According to DFT-HSE06, wurtzite GaN with 41.7% Lu on the cation sublattice (σ = 0, single SQS configuration, Ga₂₈Lu₂₀N₄₈) (remark: not checked against measurements) has an a of 3.421 angstrom and a unit-cell dimension along the c axis of 5.306 angstrom.
At the rev-vdW-DF2//r2SCAN+rVV10 level, the reaction GaCl3* + CO(g) → GaCl3(CO)* at a top Ga atom (originally bonded to 3 O) on bare β-Ga2O3(010) (1.37 nm² cell) (remark: not checked against measurements; a state may be metastable; the surface is metastable, as it has a lower form) shows an energy of reaction for ligand uptake of 0.68 eV.
According to r2SCAN-D4//ωB97X-D3(BJ), the gas-phase EI fragmentation pathway TeCl(NCO) + e⁻ → Te(NCO) + Cl⁺ + 2e⁻ (remark: not checked against measurements) has a thermodynamic threshold (T = 0 K) of 15.59 eV.
At the PBE0-D3(BJ)//ωB97X-D3(BJ) level, gaseous Mo(iPrCp)H⁺ (quartet, cation of: hydrido(isopropylcyclopentadienyl)molybdenum) (remark: a ground state's spin is unsure) shows a doublet-state electronic energy with respect to the quartet state of 0.18 eV.
According to DFT-r2SCAN, an O atom (bonded to 3 Ga; 2.76 Å from the defect) at an O vacancy holding one H (charge +1; as H on metal; the missing O was bonded to 1 In and 2 Ga; nearest metals Ga at 1.7 Å, Ga at 1.9 Å, In at 2.2 Å, Ga at 3.4 Å and In at 3.4 Å) in amorphous In-Ga-Zn-O (In:Ga:Zn = 1:4:1) (remark: not checked against measurements; a learned potential made the glass; without the cell's charged background, about 0.2 eV higher per unit of positive charge; with the core hole its sign may differ) has an initial-state O 1s core-level shift (CLS) from the mean O binding energy in the defect-free film of 0.52 eV and an initial-state ΔBE(O 1s) vs. the same atom without the defect of 0.11 eV.
At the ωB97M-V//ωB97X-D3(BJ) level, the gas-phase EI fragmentation pathway ReF₅ + e⁻ → ReF₄ + F⁺ + 2e⁻ (remark: not checked against measurements) shows a thermodynamic threshold (T = 0 K) of 21.48 eV.
At the r2SCAN+rVV10//rev-vdW-DF2 level, CH₂N(ads) on HfN(100) with Hf/N termination (remark: the same calculation in rev-vdW-DF2 missed its lab check; the program warned about an electronic state) shows an E_f [CH₄(g)/NH₃(g)/H₂(g) reference] of 1.21 eV.
According to PBE0-D3(BJ)/SMD//B3LYP-D4, Ge-Si bond breaking by H2O in the water-solvated GeH(SiH₃)(OH)-SiH₃ cluster model of SiGe (in neat water with 3 additional explicit waters, direct route without adduct formation) (remark: this method missed its lab check; the change with temperature is unreliable; ωB97M-V's barriers for Ge and SiGe are far above those from measured etch rates) has a log10 of the per-bond transition state theory rate in s⁻¹ at 80 °C in pure H2O of -12.2 and a log10 of the per-bond transition state theory rate in s⁻¹ at 160 °C in pure H2O of -9.1.
According to DFT (LDA), P21/c HfO₂ with 3.12% of the cations replaced by Sr, charge-balanced by O vacancies at 1.56% site concentration (σ = 0, single SQS configuration, Hf₃₁SrO₆₃) (remark: not checked against measurements) has a mean electronic dielectric constant of 4.93.
According to DFT (LDA), polar orthorhombic (Pca21) HfO2 with Gd on 12.5% of the cation sites, Ge on 6.25% of the cation sites and compensating vacancies on 3.12% of the O sites (stress-free, one quasi-random Hf26Gd4Ge2O62 cell) has an ε_r^S (static, mean) of 23.5, a clamped static relative permittivity along a (long axis) of 21.7, a static dielectric constant along b at fixed strain of 24.0 and a static dielectric tensor component ε_33 at fixed strain, with 3 along the polar axis c of 24.6.
At the r2SCAN ΔSCF level, the O atom (of those within 4 Å) whose 1s level changes most at an O vacancy holding two H (charge 0) in amorphous In-Ga-Zn-O (In:Ga:Zn = 4:1:1) (remark: not checked against measurements; a learned potential made the glass; some sites include a lasting rearrangement of the glass) shows an O 1s core-level shift (CLS) averaged over 4 sites and referenced to the mean O binding energy in the defect-free film of 0.19 eV, a lowest O 1s core-level shift among 4 sites, relative to the mean O 1s binding energy of the defect-free film of -0.20 eV, a XPS binding-energy shift of O 1s from the oxygen average in the defect-free film (highest value among 4 sites) of 0.76 eV and a 1σ scatter in ΔE_B(O 1s) over 4 sites of 0.42 eV.
According to HISS, F occupying the oxygen site in amorphous 2:1:3 In-Ga-Zn oxide (E_F at the conduction band edge, referenced to half the total energies of F₂ and O₂) (remark: a learned potential made the glass; not checked against measurements) has a std. dev. of formation energy over sites, q = +1 of 0.53 eV.
According to one-shot HSE06 on r2SCAN+rVV10 orbitals and geometries, an isolated slab with 8 metal-atom layers built from bulk ferroelectric Pca21 Hf₀.₅Zr₀.₅O₂ in the (110) orientation (slab with 3 additional O per side in a 37 Å² cell forming surface peroxide, c as the polar axis, Hf planes alternating with Zr planes) (remark: not checked against measurements; the k-mesh can miss a band edge) has an ionisation potential referenced to the higher of the two faces' vacuum levels of 8.29 eV, an ionisation potential referenced to the lower of the two faces' vacuum levels of 7.88 eV, an electron affinity of the surface with the higher vacuum level of 4.23 eV, an electron affinity χ at the face with the lower vacuum level of 3.82 eV and a computed energy band gap (counting any surface states) of 4.1 eV.
According to LAK, Nb3B4 (Immm) (r2SCAN structure, axes a < b < c) has a ballistic conductance per unit area across the (111) plane of 0.722 ×10¹⁵ S/m².
At the rev-vdW-DF2 level, atomic C adsorbed on Ir(111) precovered with 7.8 CH per nm² (1.03 nm² cell) (remark: this method missed its lab check on clean surfaces) shows an E_f (vs. CH₄(g), H₂(g)) of 2.24 eV and a weakening of adsorption relative to the clean surface (positive if weaker) of 0.86 eV.
At the PBEsol ΔSCF on HSE06+D3(BJ) geometries level, an O atom (bonded to 3 Hf at 1.96 to 2.19 Å; 2.3 Å from the defect's centre; 1.7 Å into the amorphous HfO2 from the interface) at an O vacancy (charge +2; 2.1 Å into the amorphous HfO2 from the interface) in a stack of a-HfO₂ on monolayer MoS₂ (remark: atoms' shifts narrowly missed their lab check; one small model of the interface) shows an O 1s binding energy shift relative to the average inside the defect-free amorphous HfO₂ of 0.90 eV, an initial-state component of the O 1s binding-energy shift, referenced to the average peak position inside the pristine a-HfO₂ of 0.90 eV and a total minus initial-state O 1s BE shift, both measured from the mean line inside the amorphous HfO₂ with the defect absent of 0.00 eV.
At the HSE06 on r2SCAN geometries level, an In atom (bonded to 6 O; 2.64 Å from the defect) at interstitial H (charge -1; as a hydroxyl; nearest metals Zn at 2.3 Å, Zn at 2.5 Å, In at 2.6 Å, In at 2.6 Å and In at 2.9 Å) in amorphous In-Ga-Zn-O (In:Ga:Zn = 3:1:2) (remark: such values missed their lab check, which had only other elements; a learned potential made the glass; it may ionize in a larger cell; metals trap two of the electrons, and in HSE06 such forms are almost never as stable as charge +1) shows a nuclear quadrupole interaction constant C_Q(¹¹⁵In) of 142 MHz.
At the ωB97M-V//PBE0-D3(BJ) level, the gas-phase reaction ZrCpBr3 → ZrCpBr2 + Br (remark: not checked against measurements) shows an enthalpy of bond dissociation at 298 K of 377.6 kJ mol⁻¹, a ΔG (298 K, 1 bar) of 330 kJ mol⁻¹, a ΔG (500 K, 1 bar) of 297 kJ mol⁻¹ and a ΔG (700 K, 1 bar) of 264 kJ mol⁻¹.
According to HSE06 on r2SCAN geometries, an O atom (neighbours Zn at 1.89 Å (which has 3 O), Zn at 1.97 Å (4 O), Zn at 2.04 Å (4 O), Zn at 2.12 Å (4 O); 3.14 Å from the defect) at an O vacancy (charge +2; the missing O was bonded to 1 In and 3 Zn; nearest metals Zn at 2.2 Å, Zn at 2.6 Å, In at 2.7 Å, Zn at 2.7 Å and Zn at 3.3 Å) in amorphous In-Ga-Zn oxide (In:Ga:Zn = 3:1:1) (remark: such values missed their lab check; a learned potential made the glass) has a NQCC C_Q for ¹⁷O of -1.26 MHz and an EFG asymmetry parameter η of 0.52.
At the rev-vdW-DF2 level, free-standing monolayer phosphorene with an Fe adatom (remark: the same atoms are lower as another defect; not checked against measurements) shows a binding energy of the free neutral atom to the sheet (positive if bound) of 3.21 eV.
At the harmonic transition-state theory on r2SCAN+rVV10//rev-vdW-DF2 level, the reaction Ru(MeCp)2* + O* → Ru(cyclo[C(CH2)CHCHCHCH])(MeCp)* + OH* on Ru(0001) (remark: the same calculation in rev-vdW-DF2 missed its lab check on barriers) shows a base-10 logarithm of the per-site forward rate constant in s⁻¹ at 200 °C and unit coverages of -2.1, a base-10 logarithm of the per-site forward rate constant in s⁻¹ at 300 °C and unit coverages of 0.6, a base-10 logarithm of the per-site forward rate constant in s⁻¹ at 400 °C and unit coverages of 2.5 and a log10 of the reverse rate constant in s⁻¹ at 300 °C, per site at unit coverages of -11.2.
At the r2SCAN+rVV10 level, C-doped m-Hf₀.₅Zr₀.₅O₂ (P21/c), 6.25 cat% C (σ = 0, single SQS configuration, Hf₁₅Zr₁₅C₂O₆₄) shows an effective coordination number of C of 3.0, a mean bond length of carbon atoms of 1.284 angstrom, an effective coordination number of Hf of 6.7, a mean bond length of hafnium atoms of 2.127 angstrom, an effective coordination number of Zr of 6.6 and a mean bond length of zirconium atoms of 2.135 angstrom.
According to transition-state theory on ωB97M-V//PBE0-D3(BJ), the gas-phase reaction WOCl4 + H2O → WOCl3(OH) + HCl (remark: not checked against measurements; the barrier from the reactants' complex may be much higher) has a log10 of the pseudo-first-order rate constant in s⁻¹ at 100 Pa of co-reactant and 200 °C of 0.6, a log10 of the pseudo-first-order rate constant in s⁻¹ at 100 Pa of co-reactant and 300 °C of 1.0 and a log10 of the pseudo-first-order rate constant in s⁻¹ at 100 Pa of co-reactant and 400 °C of 1.3.
According to PBEsol on r2SCAN geometries, a W(Nb) center in hexagonal NbN (#187) (chemical potentials bounded by the elemental phases or spontaneous vacancy formation, competing compounds not considered) (remark: not checked against measurements) has a solution energy of W under Nb-rich conditions, relative to bulk W of 1.38 eV and a solution energy of W under N-rich conditions, relative to bulk W of -1.28 eV.